DFT results

PBEsol on HSE06 geometries predicts that the point defect Cr_B in boron nitride (BN) in F-43m (charge +1, spin 1, about Td symmetry, nucleus: B with 4 N at 1.54 to 1.57 Å, 2.62 Å from the atom with the most spin, mean of 12 alike) has an isotropic ¹¹B hyperfine coupling a of 7.74 MHz, an axial ¹¹B hyperfine coupling b (A∥ = a + 2b) of 1.59 MHz, a quadrupole coupling eQVzz/h of ¹¹B of -0.40 MHz and a net spin on the atom (in its Voronoi cell) of 0.012 electrons.